Computed values

| Formula | Space group | System | Method | Remark | Emission width at 300 K (hole capture at charge -1) [eV] |
|---|---|---|---|---|---|
| Ag2BeSiSe4 | I-4 | Ni on Be's site | r2SCAN with HSE06 band edges | - | 0.23 |
| BaP3 | No. 12 | point defect S_P, 8j site at (0.08, 0.27, 0.71) | r2SCAN+rVV10 with HSE06 band edges | further charges may be stable | 0.29 |